{"formula": "intermetallic Li2SrPbBi2", "sg": "P-3m1", "xc": "SevenNet-l3i5 (machine-learned potential)", "shear modulus (Hill average) [GPa]": 5.60, "Young's modulus (Hill average) [GPa]": 15.43, "elastic constant C11 [GPa]": 34.10, "elastic constant C12 [GPa]": 19.22, "elastic constant C13 [GPa]": 17.11, "elastic constant C33 [GPa]": 21.64}
{"formula": "MgYNO", "sg": "P4/mmm", "xc": "DFT (PBEsol)", "shear modulus (Hill average) [GPa]": 114.9, "Young's modulus (Hill average) [GPa]": 277.1, "elastic constant C11 [GPa]": 291.0, "elastic constant C12 [GPa]": 66.69, "elastic constant C13 [GPa]": 88.70}
{"formula": "ordered Sc0.2Al0.8N", "sg": "I-4m2", "xc": "DFT (PBEsol)", "shear modulus (Hill average) [GPa]": 81.86, "Young's modulus (Hill average) [GPa]": 214.4, "elastic constant C11 [GPa]": 359.5, "elastic constant C12 [GPa]": 49.11, "elastic constant C13 [GPa]": 152.0}
{"formula": "intermetallic Hf2ZrIr6Pt3", "sg": "C2/m", "xc": "SevenNet-0 (machine-learned potential)", "shear modulus (Hill average) [GPa]": 54.65, "Young's modulus (Hill average) [GPa]": 153.2, "highest zone-centre vibration of the computed cell [cm⁻¹]": 166.3, "energy of mixing from ZrIr2Pt and HfIr2Pt in the P4/mmm structure [meV/atom]": -2.050, "Poisson's ratio (Hill average)": 0.401, "longitudinal speed of sound in a polycrystal [km/s]": 4.177}
{"formula": "TiSiO4", "sg": "Cmmm", "xc": "PET-OMAD-S (machine-learned potential)", "shear modulus (Hill average) [GPa]": 145.8, "Young's modulus (Hill average) [GPa]": 365.3, "Poisson's ratio (Hill average)": 0.253, "longitudinal speed of sound in a polycrystal [km/s]": 10.17, "transverse speed of sound in a polycrystal [km/s]": 5.848, "elastic Debye temperature [K]": 926.5}
{"formula": "CsVTeSe2", "sg": "P-1", "xc": "DFT (PBEsol)", "shear modulus (Hill average) [GPa]": 6.48, "Young's modulus (Hill average) [GPa]": 16.54, "highest zone-centre vibration of the computed cell [cm⁻¹]": 359.5, "Poisson's ratio (Hill average)": 0.275, "longitudinal speed of sound in a polycrystal [km/s]": 2.053, "transverse speed of sound in a polycrystal [km/s]": 1.143}
{"formula": "rubidium lithium yttrium chloride RbLi2YCl6", "sg": "R-3", "xc": "DFT (PBEsol)", "shear modulus (Hill average) [GPa]": 8.06, "Young's modulus (Hill average) [GPa]": 20.65, "elastic constant C11 [GPa]": 33.91, "elastic constant C12 [GPa]": 11.04, "elastic constant C13 [GPa]": 7.60}
{"formula": "strontium gold phosphide SrAu4P2", "sg": "R-3m", "xc": "PET-MAD-S 1.6 (machine-learned potential)", "shear modulus (Hill average) [GPa]": 17.12, "Young's modulus (Hill average) [GPa]": 47.72, "elastic constant C11 [GPa]": 118.5, "elastic constant C12 [GPa]": 82.78, "elastic constant C13 [GPa]": 51.65, "elastic constant C33 [GPa]": 87.25}
{"formula": "ordered BaS0.5Te0.5", "sg": "R-3m", "xc": "PET-OMAD-S (machine-learned potential)", "shear modulus (Hill average) [GPa]": 20.31, "Young's modulus (Hill average) [GPa]": 51.42, "elastic constant C11 [GPa]": 61.56, "elastic constant C12 [GPa]": 21.06, "elastic constant C13 [GPa]": 27.49, "elastic constant C33 [GPa]": 54.18}
{"formula": "GaAlTe3", "sg": "Cmc21", "xc": "rVV10", "shear modulus (Hill average) [GPa]": 12.53, "Young's modulus (Hill average) [GPa]": 33.08, "highest zone-centre vibration of the computed cell [cm⁻¹]": 261.8, "Poisson's ratio (Hill average)": 0.321}
{"formula": "lanthanum silver nitride LaAgN", "sg": "P4/nmm", "xc": "PET-MAD-S 1.6 (machine-learned potential)", "shear modulus (Hill average) [GPa]": 49.22, "Young's modulus (Hill average) [GPa]": 124.9, "elastic constant C11 [GPa]": 173.3, "elastic constant C12 [GPa]": 85.55, "elastic constant C13 [GPa]": 44.37, "elastic constant C33 [GPa]": 133.5}
{"formula": "silver mercury zirconium telluride Ag2HgZrTe4", "sg": "I-42m", "xc": "PET-OMat-S (machine-learned potential)", "shear modulus (Hill average) [GPa]": 6.50, "Young's modulus (Hill average) [GPa]": 18.41, "elastic constant C11 [GPa]": 40.76, "elastic constant C12 [GPa]": 35.89, "elastic constant C13 [GPa]": 33.92, "elastic constant C33 [GPa]": 45.76}